Computed values

Formula	System	Functional	Remark	Result
interstitial O near the Si(001)/Si2N2O interface	depth of 2.6 Å in amorphous Si2N2O from interface 2, 3 Si neighbor(s) in charge state 0, 3 Si neighbor(s) in charge state -2	HSE06	one site in one model	total spin moment in charge state -2 0.00 Bohr magnetons; nearest-neighbour distance of the O atom (O–Si), q = -2 1.780 Å; IAO charge of the O atom, charge state -2 -0.92 e
layered hexagonal ZnO co-doped with 8.33 cat% Na and 8.33 cat% Sc, held flat	zero stress, one Zn40Na4Sc4O48 special quasirandom structure (SQS)	r2SCAN+rVV10	not checked against measurements	cell length a 3.461 Å; c-axis lattice parameter 4.443 Å
thermal ALD of rhodium on the (100) surface of Rh from (methylcyclopentadienyl)(1,3-cyclohexadiene)rhodium and then O3	doses: 10 Pa for 2 s then 100 Pa for 10 s, with 5 s purges, chd: 1,3-cyclohexadiene	a mean-field microkinetic model on r2SCAN+rVV10//rev-vdW-DF2 (worse than guessing on published processes)	this model missed its lab check; the model has no sink for the precursor's carbon, so any that stays limits growth; saturation is unsure, as dense layers rebuild the surface; no growth of Rh, with solid RhO2 favoured; that may be false, as this functional puts deposition too far uphill	net Rh GPC at 100 °C 0.00 atoms/nm²
amorphous Ga-Zn oxide (Ga:Zn = 5:1)	O atom (bonded to 3 Ga; 3.53 Å from the defect) at interstitial H (charge -1; as H on metal; nearest metals Zn at 1.7 Å, Ga at 1.7 Å, Ga at 2.6 Å, Ga at 2.6 Å and Ga at 3.3 Å)	r2SCAN	such values missed their lab check; a learned potential made the glass; usually not the lowest form at this charge	nuclear quadrupole coupling constant C_Q of ¹⁷O 4.44 MHz; asymmetry parameter of the nuclear quadrupole interaction 0.60